First-principles data

DFT (LDA) run on NiAs-type chromium antimonide (space group P6₃/mmc), at a pressure of 5 GPa finished: net magnetization = 1.09 μB/atom
HSE06@PBE run on tetragonal Ag₂GaInS₄ (space group I4̄) finished: theoretical Eg^dir = 1.746 eV